| crystal | space group | system | method | calculated min. direct gap [eV] |
|---|---|---|---|---|
| CsPt2Se3 | R-3m | +1% biaxial strain in the (0001) plane | DFT-LDA | 0.866 |
| MgSn2O4 | Imma | - | GGA-PBEsol | 1.451 |